Calculated properties

crystal; symmetry; system; theory; N(E) within ~0.2 eV of E_F [states/eV per atom]
(100)-oriented GePt2Si surface; Pmn21, #31; 5.5 Å film; DFT-PBEsol; 0.472